Simulation summary

| compound | system | method | remark | e²qQ/h (⁹¹Zr) [MHz] | local spin population from Voronoi analysis [electrons] |
|---|---|---|---|---|---|
| monoclinic zirconia | carbon-for-oxygen substitution neighboring a germanium-for-zirconium substitution, charge +1, spin 1/2, on the O site with 4 Zr at a mean 2.21 Å, about C1 symmetry, nucleus: Zr with 7 O at 2.02 to 2.33 Å, 3.24 Å from the atom with the most spin | DD-PBE0 on HSE06 geometries | this charge is never the stable one | -38.2 | 0.009 |